Simulation summary

compound & symmetry & theory & remark & result \\
\hline
Ti$_2$PbSrO$_6$ & Fm$\bar{3}$m, #225 & RPBE & doubtful & directionally averaged hole effective mass (harmonic mean) 1.457 m_0 \\
rock-salt VN & Fm-3m & SevenNet-l3i5 (machine-learned potential) & without LO-TO splitting & ω$_{max}$(Γ) 111 1/cm \\